{"compound": "GaTa", "space_group": "No. 11", "method": "r²SCAN+SOC", "atomic volume [Å³ per atom]": 16.2}
{"compound": "Ga2AlP2N", "space_group": "Cm", "method": "evGW@r²SCAN", "theoretical minimum direct energy gap [eV]": 1.726}
{"compound": "Ga3AlP3Sb", "space_group": "Amm2", "method": "PBEsol", "remark": "without LO-TO splitting", "highest phonon wavenumber at q = 0 (without LO–TO splitting) [cm^-1]": 392}
{"compound": "Pb3BaS4", "space_group": "No. 65", "system": "under uniaxial strain of +1.6% in the [010] direction", "method": "r²SCAN", "atomic volume [Å³ per atom]": 28.6}